[SevenNet-0 (machine-learned potential)] ReTiGe [P-62m]: elastic constant C44 = 41.75 GPa, VRH Poisson's ratio = 0.412, polycrystalline P-wave velocity = 4.664 km/s, transverse wave speed cT in a polycrystalline solid = 1.806 km/s, Debye temperature from elastic constants = 246.9 K